Simulation summary

Calculations on the reaction OctPO3H2 → C8H18O3P* + H* (by O-H scission, opening one of the surface's Si-O bonds; OctPO3H2 = octylphosphonic acid) on non-crystalline SiO2 with 4.1 surface OH groups per square nanometer (supercell area 2.90 nm², p_gas = 10 Pa) with transition-state theory on optB88-vdW//r²SCAN+rVV10 (remark: r2SCAN+rVV10 missed its lab check on sticking probabilities; a lower path may exist; one patch of a glass that a learned potential made; the slab has a lower form) yield an Arrhenius activation energy at 250 °C, relative to the adsorbed state of 0.70 eV, a log10 of the forward rate constant from the adsorbed state (s⁻¹) at 250 °C of 5.3, a lg(k_rev/s⁻¹), T = 250 °C of 5.8 and a log10 of the forward turnover frequency in s⁻¹ at 250 °C, neglecting the reverse reaction of 4.2.